Formula	Space group	Case	Method	Remark	Result
amorphous Ga-Zn-O with Ga:Zn = 1:1	-	O atom (neighbours Ga at 1.85 Å (which has 3 O), Ga at 1.88 Å (4 O), Zn at 1.92 Å (3 O); 2.8 Å from the defect) at an O vacancy (charge 0; the missing O was bonded to 2 Ga and 2 Zn; nearest metals Zn at 1.7 Å, Ga at 1.8 Å, Ga at 1.8 Å, Zn at 2.6 Å and Zn at 3.1 Å)	r2SCAN	not checked against measurements; a learned potential made the glass; with the core hole its sign may differ	initial-state O 1s core-level shift (CLS) from the mean O binding energy in the defect-free film 0.73 eV; initial-state oxygen 1s core-electron binding energy minus that of the same atom without the defect 0.35 eV
gaseous Si(NMe2)2	-	-	PBE0-D3(BJ)	-	molecular dipole moment 2.01 D; HOMO level -5.84 eV; theoretical HOMO/LUMO gap, ΔE_H-L 5.12 eV; ZPVE 435.8 kJ mol⁻¹; S°(298 K) 393 J/(mol K); strongest IR band position (harmonic) 2995 1/cm
ZnInGaO4	R3m	interstitial Cr	DD-RSH-CAM	this charge state isn't settled	r_min(Cr–O), charge state q = +3 1.96 Å; r_min(Cr–O), charge state q = +2 2.01 Å
RuCl2(CO)2(ads) → RuCl2(CO)(ads) + CO(ads) on O-covered Ru(0001), initial O coverage 9.8 atoms nm⁻²	-	simulation cell of 1.02 nm² in the surface plane	optB88-vdW//rev-vdW-DF2	this method puts whole depositions too far uphill; the layer rearranges into a higher form than its reference, and a lower one may exist	Δ_rE for separately adsorbed species -0.19 eV